Relaxed structures from a DFT study of an O vacancy holding one H in amorphous In-Ti oxide (In:Ti = 5:1)

They can include metastable forms and reference structures, such as a clean host or a free molecule. Learned potentials proposed many of the starting structures, and made any amorphous part.

A periodic cell (HIn50O94Ti10, charge +1), relaxed in r2SCAN:
155
Lattice="12.6424 0 0 0 12.6424 0 0 0 12.6424" pbc="T T T"
O 9.891 8.716 0.112
In 0.285 0.28 0.291
O 6.313 3.909 0.413
O 11.288 5.985 0.518
Ti 0.459 6.528 0.515
In 11.738 9.769 0.483
O 5.952 12.612 0.491
O 5.002 7.088 0.644
O 0.918 10.924 0.614
O 8.372 1.373 0.668
O 8.242 10.839 0.802
O 0.732 4.574 0.858
In 3.897 0.297 1.028
In 6.032 10.565 1.021
In 8.296 3.601 1.144
O 8.479 5.801 1.061
In 11.729 3.227 1.18
In 9.812 12.484 1.227
Ti 6.666 6.729 1.261
O 0.092 8.129 1.396
O 2.135 6.463 1.647
O 3.916 10.702 1.562
O 1.891 0.51 1.794
O 11.556 1.131 1.792
O 3.225 3.743 1.803
In 3.43 8.22 1.859
O 7.015 8.451 1.947
In 9.073 9.324 2.055
In 5.293 3.623 2.235
O 10.76 10.701 2.187
In 7.001 0.769 2.278
Ti 1.9 4.769 2.435
In 10.238 5.861 2.438
O 10.122 3.642 2.453
In 1.96 11.027 2.538
O 4.904 1.194 2.673
O 6.059 5.713 2.669
O 7.27 2.822 2.871
O 10.277 7.893 3.026
O 6.307 11.16 3.144
O 8.963 0.291 3.162
O 0.525 3.377 3.231
O 12.367 5.816 3.175
O 1.947 8.991 3.352
In 0.135 7.855 3.509
In 0.698 1.234 3.581
O 4.447 8.088 3.743
In 9.985 2.074 3.843
O 0.465 11.787 3.762
O 8.858 5.754 3.964
In 6.28 9.17 3.982
O 8.461 9.731 4.125
O 2.255 5.043 4.173
In 11.403 10.833 4.234
O 4.985 3.591 4.296
O 3.133 11.339 4.337
In 4.877 12.418 4.261
Ti 0.211 4.705 4.69
In 5.652 5.989 4.739
In 8.972 7.727 4.74
O 6.77 0.596 4.768
O 11.627 1.408 4.825
In 8.187 11.706 4.82
O 2.402 1.446 4.88
In 6.748 2.706 5.036
O 11.916 9 4.992
O 6.921 7.591 5.116
In 3.269 9.299 5.105
In 3.137 3.381 5.234
O 11.249 4.291 5.393
O 8.813 2.689 5.467
O 0.624 6.637 5.479
O 10.085 11.598 5.617
In 9.113 4.859 5.747
O 5.246 10.017 5.701
O 6.92 4.708 5.939
O 4.114 5.404 6.095
In 2.384 12.387 6.161
O 1.176 4.014 6.289
O 9.842 6.901 6.423
O 4.634 12.443 6.417
In 11.155 0.373 6.632
In 2.232 6.088 6.726
In 11.837 7.682 6.665
O 2.312 10.28 6.735
O 0.395 12.278 6.721
O 7.637 10.919 6.942
O 3.911 3.018 7.169
O 3.264 7.94 7.161
Ti 5.807 10.925 7.204
O 6.526 2.358 7.301
In 11.7 3.671 7.416
In 5.551 4.504 7.579
O 10.458 1.95 7.67
In 8.518 2.5 7.75
O 9.417 4.418 7.774
O 10.755 9.127 7.786
O 11.818 5.719 7.938
O 5.814 6.632 7.883
In 4.841 1.21 7.985
Ti 1.975 9.298 8.234
In 8.781 9.614 8.175
O 2.612 0.545 8.346
O 0.679 7.963 8.287
Ti 4.712 7.886 8.426
O 5.728 9.461 8.409
O 0.326 2.298 8.523
In 2.309 3.263 8.479
In 9.821 6.337 8.619
O 2.066 5.359 8.677
O 5.491 11.986 8.813
In 0.598 12.436 8.756
O 11.111 12.077 8.874
O 8.276 7.733 8.953
O 0.962 10.448 9.293
O 3.289 9.224 9.533
O 6.316 4.515 9.614
O 4.252 2.305 9.66
In 0.302 6.139 9.659
In 11.571 9.29 9.665
H 7.611 3.508 9.828
O 8.325 2.795 9.886
In 6.898 6.508 10.029
O 9.562 10.197 10.094
O 11.707 4.076 10.239
O 11.058 7.194 10.19
O 4.882 7.251 10.175
In 4.872 10.564 10.22
Ti 12.58 2.387 10.422
In 2.929 0.884 10.507
O 1.744 3.025 10.463
O 9.097 5.276 10.472
Ti 10.24 12.458 10.453
O 8.5 12.596 10.526
O 10.785 1.678 10.57
O 0.794 0.462 10.742
Ti 9.936 3.599 10.691
In 5.319 3.348 11.2
O 3.358 11.595 11.273
O 12.641 9.192 11.371
O 1.247 6.451 11.501
In 1.894 10.058 11.472
In 7.075 1.088 11.554
In 8.258 9.563 11.605
O 6.223 10.018 11.633
O 3.78 4.721 11.656
In 3.557 6.751 11.696
O 7.626 7.43 11.796
In 9.696 6.704 11.963
O 10.998 11.913 12.156
O 3.563 1.803 12.297
O 0.291 2.334 12.367
In 2.293 3.491 12.425
O 9.982 3.541 12.443
O 2.904 8.56 12.491

A periodic cell (HIn50O94Ti10, charge +1), relaxed in HSE06:
155
Lattice="12.6424 0 0 0 12.6424 0 0 0 12.6424" pbc="T T T"
O 9.887 8.763 0.11
In 0.29 0.312 0.291
O 5.942 0.119 0.5
O 11.257 6.003 0.501
Ti 0.444 6.502 0.509
In 11.731 9.76 0.481
O 6.266 4.029 0.572
O 0.889 10.949 0.627
O 5.005 7.008 0.74
O 8.405 1.376 0.754
O 0.73 4.571 0.835
O 8.152 10.803 0.812
In 5.914 10.725 0.937
In 3.868 0.452 1.131
O 8.41 5.789 1.077
In 11.714 3.232 1.156
In 8.267 3.593 1.157
In 9.813 12.474 1.263
O 0.082 8.113 1.366
Ti 6.632 6.557 1.454
O 3.841 10.964 1.478
O 11.534 1.155 1.732
O 2.068 6.431 1.7
O 1.829 0.575 1.822
O 3.235 3.733 1.798
In 3.399 8.084 1.895
In 9.028 9.297 2.032
O 7.105 8.229 2.072
O 10.724 10.68 2.168
In 7.011 0.749 2.323
In 5.276 3.571 2.37
O 10.112 3.669 2.425
Ti 1.888 4.694 2.435
In 10.196 5.88 2.413
In 1.95 11.064 2.525
O 4.931 1.195 2.764
O 7.303 2.787 2.931
O 5.972 5.654 2.872
O 10.234 7.888 3.018
O 6.259 11.122 3.033
O 8.974 0.262 3.186
O 0.51 3.401 3.199
O 12.298 5.811 3.217
O 1.954 9.01 3.309
In 0.175 7.824 3.473
In 0.709 1.263 3.563
O 4.439 8.166 3.722
O 0.432 11.809 3.745
In 9.908 2.097 3.772
In 6.298 9.16 3.926
O 8.833 5.73 3.963
O 8.451 9.732 4.116
O 2.23 4.99 4.156
In 11.415 10.774 4.175
O 3.101 11.396 4.322
In 4.923 12.32 4.282
O 4.982 3.429 4.411
O 11.601 1.494 4.698
Ti 0.22 4.738 4.697
In 8.949 7.703 4.718
O 6.812 0.507 4.781
In 5.696 6.012 4.924
O 11.967 8.976 4.94
In 8.254 11.671 4.867
O 2.307 1.503 4.96
In 6.763 2.632 5.096
In 3.281 9.364 5.067
O 6.917 7.642 5.174
In 3.143 3.39 5.325
O 11.302 4.269 5.439
O 8.834 2.675 5.47
O 0.629 6.614 5.459
O 5.274 10.135 5.58
O 10.168 11.595 5.581
In 9.134 4.838 5.732
O 6.939 4.664 6.011
O 4.078 5.35 6.083
In 2.386 12.429 6.184
O 1.237 4.053 6.343
O 9.893 6.86 6.348
In 11.23 0.463 6.432
O 4.629 12.472 6.418
In 11.836 7.702 6.63
In 2.236 6.149 6.73
O 2.338 10.321 6.699
O 0.387 12.316 6.775
O 7.652 10.881 6.916
O 3.313 7.974 7.049
Ti 5.833 10.917 7.161
O 6.544 2.304 7.31
O 3.894 3.042 7.34
In 11.614 3.673 7.459
In 5.551 4.434 7.638
O 10.441 1.807 7.681
In 8.537 2.459 7.749
O 9.492 4.36 7.748
O 5.686 6.551 7.848
O 10.712 9.088 7.764
In 4.828 1.178 8.016
O 11.834 5.722 7.968
O 0.745 7.958 8.14
In 8.697 9.475 8.121
Ti 1.996 9.31 8.171
O 2.596 0.569 8.348
O 5.746 9.401 8.279
In 2.136 3.386 8.376
Ti 4.695 7.88 8.386
O 0.26 2.353 8.512
In 9.876 6.332 8.593
O 2.062 5.464 8.695
O 8.21 7.547 8.684
O 5.508 11.901 8.754
In 0.605 12.408 8.797
O 1.043 10.424 9.236
O 11.221 11.795 9.193
O 3.329 9.136 9.438
O 6.352 4.514 9.642
In 0.318 6.313 9.634
In 11.455 9.524 9.638
O 4.564 2.026 9.846
H 7.663 3.506 9.826
O 8.393 2.82 9.856
In 6.92 6.509 9.969
O 9.348 10.052 10.018
O 11.069 7.298 10.144
O 4.949 7.292 10.164
In 4.832 10.525 10.153
O 11.745 4.074 10.3
Ti 12.621 2.417 10.432
O 1.829 2.976 10.386
In 2.95 0.896 10.503
O 10.828 1.705 10.547
O 9.19 5.291 10.451
Ti 10.277 12.552 10.557
O 0.792 0.496 10.749
Ti 9.97 3.634 10.706
O 8.534 12.601 10.655
O 3.297 11.538 11.125
In 5.391 3.385 11.27
O 12.595 9.331 11.312
O 1.216 6.511 11.519
In 1.882 10.054 11.526
In 7.14 1.172 11.618
O 3.796 4.743 11.61
O 7.744 7.487 11.613
In 8.181 9.589 11.627
O 6.133 10.044 11.629
In 3.674 6.784 11.702
In 9.742 6.791 11.895
O 10.977 11.948 12.202
O 3.468 1.812 12.326
O 0.308 2.372 12.341
In 2.301 3.537 12.367
O 9.949 3.524 12.442
O 2.954 8.561 12.525
